Calculated properties

binary-encounter-Bethe (BEB) theory on Hartree-Fock orbitals with an ωB97M-V threshold predicts that gaseous GeF2(NH2)2 (name: diaminodifluorogermane) (remark: not checked against measurements) has a ⟨σ_ion v⟩ for Maxwellian electrons at kT_e = 2 eV of 8.4e-17 m³/s, a ⟨σ_ion v⟩ for Maxwellian electrons at kT_e = 3 eV of 8.6e-16 m³/s, a ⟨σ_ion v⟩ for Maxwellian electrons at kT_e = 5 eV of 7e-15 m³/s and a ⟨σ_ion v⟩ for Maxwellian electrons at kT_e = 10 eV of 4.6e-14 m³/s.
binary-encounter-Bethe (BEB) theory on Hartree-Fock orbitals with an ωB97M-V threshold predicts that gaseous SbHF (name: fluorohydridoantimony) (remark: not checked against measurements) has a ⟨σ_ion v⟩ for Maxwellian electrons at kT_e = 2 eV of 2.8e-16 m³/s, a ⟨σ_ion v⟩ for Maxwellian electrons at kT_e = 3 eV of 1.8e-15 m³/s, a ⟨σ_ion v⟩ for Maxwellian electrons at kT_e = 5 eV of 9.8e-15 m³/s and a ⟨σ_ion v⟩ for Maxwellian electrons at kT_e = 10 eV of 4.4e-14 m³/s.
binary-encounter-Bethe (BEB) theory on Hartree-Fock orbitals with an ωB97M-V threshold predicts that gaseous InF2 (name: indium difluoride) (remark: not checked against measurements) has a ⟨σ_ion v⟩ for Maxwellian electrons at kT_e = 2 eV of 6.4e-17 m³/s, a ⟨σ_ion v⟩ for Maxwellian electrons at kT_e = 3 eV of 5.7e-16 m³/s, a ⟨σ_ion v⟩ for Maxwellian electrons at kT_e = 5 eV of 4.2e-15 m³/s and a ⟨σ_ion v⟩ for Maxwellian electrons at kT_e = 10 eV of 2.7e-14 m³/s.
binary-encounter-Bethe (BEB) theory on Hartree-Fock orbitals with an ωB97M-V threshold predicts that gaseous C2HF5 (name: pentafluoroethane) (remark: not checked against measurements; its ionization threshold is unsure) has a ⟨σ_ion v⟩ for Maxwellian electrons at kT_e = 2 eV of 1.1e-17 m³/s, a ⟨σ_ion v⟩ for Maxwellian electrons at kT_e = 3 eV of 1.9e-16 m³/s, a ⟨σ_ion v⟩ for Maxwellian electrons at kT_e = 5 eV of 2.5e-15 m³/s and a ⟨σ_ion v⟩ for Maxwellian electrons at kT_e = 10 eV of 2.5e-14 m³/s.
binary-encounter-Bethe (BEB) theory on Hartree-Fock orbitals with an ωB97M-V threshold predicts that gaseous Al(OEt)2 (name: diethoxoaluminium) (remark: not checked against measurements) has a ⟨σ_ion v⟩ for Maxwellian electrons at kT_e = 2 eV of 5e-16 m³/s, a ⟨σ_ion v⟩ for Maxwellian electrons at kT_e = 3 eV of 3.3e-15 m³/s, a ⟨σ_ion v⟩ for Maxwellian electrons at kT_e = 5 eV of 2e-14 m³/s and a ⟨σ_ion v⟩ for Maxwellian electrons at kT_e = 10 eV of 1.1e-13 m³/s.
binary-encounter-Bethe (BEB) theory on Hartree-Fock orbitals with an ωB97M-V threshold predicts that gaseous PtCl4 (name: platinum tetrachloride) (remark: not checked against measurements; Hartree-Fock's electronic state may differ from DFT's) has a ⟨σ_ion v⟩ for Maxwellian electrons at kT_e = 2 eV of 2.2e-16 m³/s, a ⟨σ_ion v⟩ for Maxwellian electrons at kT_e = 3 eV of 2.4e-15 m³/s, a ⟨σ_ion v⟩ for Maxwellian electrons at kT_e = 5 eV of 1.8e-14 m³/s and a ⟨σ_ion v⟩ for Maxwellian electrons at kT_e = 10 eV of 1e-13 m³/s.
binary-encounter-Bethe (BEB) theory on Hartree-Fock orbitals with an ωB97M-V threshold gives gaseous Fe(CO)3(NMe3) (name: tricarbonyl(trimethylamine)iron) (remark: not checked against measurements; Hartree-Fock's electronic state may differ from DFT's) a ⟨σ_ion v⟩ for Maxwellian electrons at kT_e = 2 eV of 9.7e-16 m³/s, a ⟨σ_ion v⟩ for Maxwellian electrons at kT_e = 3 eV of 4.8e-15 m³/s, a ⟨σ_ion v⟩ for Maxwellian electrons at kT_e = 5 eV of 2.4e-14 m³/s and a ⟨σ_ion v⟩ for Maxwellian electrons at kT_e = 10 eV of 1.2e-13 m³/s.
binary-encounter-Bethe (BEB) theory on Hartree-Fock orbitals with an ωB97M-V threshold gives gaseous RhF(OH) (name: fluoro(hydroxo)rhodium) (remark: not checked against measurements; Hartree-Fock's electronic state may differ from DFT's) a ⟨σ_ion v⟩ for Maxwellian electrons at kT_e = 2 eV of 7.5e-17 m³/s, a ⟨σ_ion v⟩ for Maxwellian electrons at kT_e = 3 eV of 7.7e-16 m³/s, a ⟨σ_ion v⟩ for Maxwellian electrons at kT_e = 5 eV of 6.2e-15 m³/s and a ⟨σ_ion v⟩ for Maxwellian electrons at kT_e = 10 eV of 3.9e-14 m³/s.
binary-encounter-Bethe (BEB) theory on Hartree-Fock orbitals with an ωB97M-V threshold predicts that gaseous TaCl5(C2H4) (name: pentachloro(ethylene)tantalum) (remark: not checked against measurements; Hartree-Fock's electronic state may differ from DFT's) has a ⟨σ_ion v⟩ for Maxwellian electrons at kT_e = 2 eV of 3e-16 m³/s, a ⟨σ_ion v⟩ for Maxwellian electrons at kT_e = 3 eV of 3.3e-15 m³/s, a ⟨σ_ion v⟩ for Maxwellian electrons at kT_e = 5 eV of 2.6e-14 m³/s and a ⟨σ_ion v⟩ for Maxwellian electrons at kT_e = 10 eV of 1.5e-13 m³/s.
binary-encounter-Bethe (BEB) theory on Hartree-Fock orbitals with an ωB97M-V threshold gives gaseous Rh(PF3) (name: (trifluorophosphine)rhodium) (remark: not checked against measurements; Hartree-Fock's electronic state may differ from DFT's) a ⟨σ_ion v⟩ for Maxwellian electrons at kT_e = 2 eV of 3.7e-16 m³/s, a ⟨σ_ion v⟩ for Maxwellian electrons at kT_e = 3 eV of 2.5e-15 m³/s, a ⟨σ_ion v⟩ for Maxwellian electrons at kT_e = 5 eV of 1.4e-14 m³/s and a ⟨σ_ion v⟩ for Maxwellian electrons at kT_e = 10 eV of 6.9e-14 m³/s.
binary-encounter-Bethe (BEB) theory on Hartree-Fock orbitals with an ωB97M-V threshold gives gaseous PbF3 (name: lead trifluoride) (remark: not checked against measurements; too low, as an outer core shell is left out) a ⟨σ_ion v⟩ for Maxwellian electrons at kT_e = 2 eV of 2.3e-17 m³/s, a ⟨σ_ion v⟩ for Maxwellian electrons at kT_e = 3 eV of 3.1e-16 m³/s, a ⟨σ_ion v⟩ for Maxwellian electrons at kT_e = 5 eV of 3.3e-15 m³/s and a ⟨σ_ion v⟩ for Maxwellian electrons at kT_e = 10 eV of 2.5e-14 m³/s.
binary-encounter-Bethe (BEB) theory on Hartree-Fock orbitals with an ωB97M-V threshold predicts that gaseous TeBr(NH2) (name: amidobromotellurium) (remark: not checked against measurements) has a ⟨σ_ion v⟩ for Maxwellian electrons at kT_e = 2 eV of 6.5e-16 m³/s, a ⟨σ_ion v⟩ for Maxwellian electrons at kT_e = 3 eV of 4.2e-15 m³/s, a ⟨σ_ion v⟩ for Maxwellian electrons at kT_e = 5 eV of 2.3e-14 m³/s and a ⟨σ_ion v⟩ for Maxwellian electrons at kT_e = 10 eV of 9.8e-14 m³/s.